Calculated properties

According to PBEsol, ordered Mg0.5Zn0.5Se0.5Te0.5 (R3m, #160) has a V/N of 27.3 Å³/atom.

According to BEEF-vdW, a neutral Al vacancy in Rh3CuAl2 (P4/mmm) (24-atom cell, from the pure elements) (remark: doubtful: it includes the strain energy of another functional's geometry) has a formation energy of 3.66 eV.

According to SCAN+rVV10, the (110) surface of YSO (Cmce) (5.1 Å film) has an ionisation energy of 4.99 eV.

According to r²SCAN+D3(BJ), Os substituting for Ru (site 2 of 3) in Sr6Ru3O14 (P3) (1 in 6) (remark: not the ground state) has a density of states within about 0.4 eV of the Fermi energy of 0.193 states/eV per atom, a spin polarization P close to the Fermi level of -94.18 %, a total spin moment m_s of the cell of 12 μ_B and a maximum atom-resolved spin moment of 1.743 μ_B.